## α-quartz SiO2 in P3221, As on Si's site next to Ga on Si's site, in its lowest form at each charge
HSE06 results
remark: the supercell may bias an open shell's anisotropy; not checked against measurements
transition level above the valence band top at a hydrostatic volume change of -1.5% (+1/0): 0.498 eV
transition level above the valence band top at a hydrostatic volume change of +1.5% (+1/0): 0.478 eV
transition level above the valence band top at -2% biaxial strain in the (001) plane (+1/0): 0.546 eV
transition level above the valence band top at +2% biaxial strain in the (001) plane (+1/0): 0.434 eV
transition level above the valence band top at -1% strain under uniaxial stress along [100] in the most favourable orientation (+1/0): 0.498 eV
transition level above the valence band top at +1% strain under uniaxial stress along [100] in the most favourable orientation (+1/0): 0.464 eV

## gallium phosphide, Pd atom occupying a Ga lattice site, in its lowest form at each charge
HSE06 results
remark: the spin is unsure; not checked against measurements
transition level above the valence band top at a hydrostatic volume change of -1.5% (0/-1): 0.813 eV
transition level above the valence band top at a hydrostatic volume change of +1.5% (0/-1): 0.822 eV
transition level above the valence band top at -2% biaxial strain in the (001) plane in the most favourable orientation (0/-1): 0.625 eV
transition level above the valence band top at +2% biaxial strain in the (001) plane in the most favourable orientation (0/-1): 0.611 eV
transition level above the valence band top at -1% strain under uniaxial stress along [110] in the most favourable orientation (0/-1): 0.734 eV
transition level above the valence band top at +1% strain under uniaxial stress along [110] in the most favourable orientation (0/-1): 0.726 eV